Computed values

We ran GFN1-xTB (tight binding) on Si5C [P2/m, No. 10] and found that its volume is 17.9 Å³/atom.
We ran hybrid DFT (HSE06) on Co6Ga2Al [C2/m] and found that its net magnetic moment is 1.10 μB/atom.